First-principles data

In experiments on GeTe2 (amorphous), the optical gap is 0.85 eV (film, as-deposited by vacuum evaporation, Tauc plot). LDA gives the (110) surface of GeTe2 [I-42d] (16.4 Å film) a calculated VBM–CBM gap of 0.0 eV.
PBEsol predicts that a neutral vacant Pd site (Va(Pd)) (site 1 of 4) in Pd₉VTi₂ [No. 123] (48 atoms per supercell) has an average DOS within approximately ±0.4 eV of the Fermi level of 0.683 states/eV per atom, a spin polarization near the Fermi level of 50.91 %, a net magnetic moment of the simulation cell (spin only) of 5.699 μ_B and a largest local magnetic moment (spin contribution) of 1.500 μ_B.
PET-MAD-S 1.6+D3(BJ) (machine-learned potential) gives an atomically thin sheet of ordered SnS₁.₅Se₀.₅ [No. 12] (2 layers thick) an energy of cleavage of 0.3 J/m².
r2SCAN gives Ni substituting for Ag (Ni(Ag)) in CuAgHf₂ [No. 99] (substituted fraction x = 1/8) an a of 3.334 Å, a unit-cell edge length c of 6.408 Å, a doped-site bond distance d_avg, averaged over the 9 nearest neighbours of 2.751 Å and a change in average atomic volume of -1.204 %.
HSE06 predicts that InNbS₂(11-20) surface [No. 187] (9.8 Å thick layer) (remark: doubtful) has an average DOS within approximately ±0.2 eV of the Fermi level of 0.273 states/eV per atom.
TPSSh gives In₅As₃S₃ [No. 6] a calculated widest DOS gap near the Fermi level EF of 0.934 eV and a calculated electronic gap between occupied and empty levels of 0.934 eV.
r2SCAN+rVV10 gives MnNb₂Si₂(100) surface [No. 127] (6.3 Å thick layer) (remark: not the ground state) a calculated VBM–CBM gap of 0.0 eV.
LDA+U gives an atomically thin sheet of NiCO₅ [No. 1] (1 layer thick) (remark: doubtful: the run may have ended in a false, metastable or unconverged electronic or spin state) an ionization energy of 6.6 eV.
HSE06 predicts that Bi₂Zr₆As [No. 157] has an average DOS within approximately ±0.4 eV of the Fermi level of 0.600 states/eV per atom.
mBEEF gives Ir₆Co₂RhTi₃ [No. 10] (remark: doubtful: it includes the strain energy of another functional's geometry) a ΔEf of -0.7 eV/atom.
PBEsol gives a neutral Fe-on-Ga antisite (Fe(Ga)) in Al₄Ga₄Fe₄Sc [No. 139] (26 atoms per supercell) an average outward movement of the atoms coordinating the defect site of -0.034 Å and a maximum host-atom displacement of 0.096 Å.
PBEsol predicts that a (100) film of Ti2PtNi2 (about 10 Å thick (on the ordered crystal's own axes)) has a work function Φ of 4.0 eV.
HSE06 predicts that cubic perovskite VCsF₃ has a calculated widest DOS gap near the Fermi level EF of 4.924 eV, a calculated electronic gap between occupied and empty levels of 4.924 eV and a largest local magnetic moment (spin contribution) of 2.478 μ_B.
LDA gives a neutral Ti-on-Co antisite (Ti(Co)) in CoTi₂ [No. 140] (24 atoms per supercell) an average DOS within approximately ±0.4 eV of the Fermi level of 1.393 states/eV per atom.
HSE06 gives ordered Hf₀.₂₅Zr₀.₇₅Sb₀.₅P₀.₅(11-20) surface [No. 156] (5.7 Å thick layer) (remark: doubtful: it includes the strain energy of another functional's geometry) a surface energy per unit area of 1.6 J/m².
HSE06 predicts that a neutral Cu interstitial in In4P2AsSb [Cm] (32-atom cell, from the pure elements) (remark: doubtful: it includes the strain energy of another functional's geometry) has a ΔEf of 1.6 eV.